TiN(111), with a full layer of O in the places of the next N, and H on one O in three, carrying the product of O-H* + MoOCl4 → O-MoOCl3* + HCl, reaction MoOCl3* + H2 → MoHCl3(OH)*, 0.93 nm² cell; rev-vdW-DF2//r2SCAN+rVV10 (remark: not checked against measurements; other bonds change too; the precursor's own reaction is doubtful); ΔE‡ (from the adsorbed state): 1.54 eV; ETS − E(separated reactants): 1.45 eV; ΔE, separated reactants → adsorbed products, annealed surface: 0.29 eV
amorphous HfO₂ with 6.7 OH per 100 Å² of surface, reaction O-H* + CoCp(CO)2 → O-Co(CO)2* + CpH (CoCp(CO)2 = dicarbonyl(cyclopentadienyl)cobalt), 1.19 nm² surface unit cell; ωB97M-V//r2SCAN+rVV10 (remark: r2SCAN+rVV10 missed its lab check on barriers; one patch of a glass that a learned potential made; other bonds change too; the saddle may be that of another motion); ΔE‡ (from the adsorbed state): 2.12 eV; ETS − E(separated reactants): 1.12 eV